Computed values

- otherwise H-terminated C(110) diamond surface, reaction C2H2(g) → C2H2* (addition to dangling bonds; one C atom bonds to the bare site) at a bare C atom, H adsorbed on a neighboring C atom, simulation cell of 1.07 nm²: r2SCAN+rVV10 length of the new C-C bond in the product 1.57 Å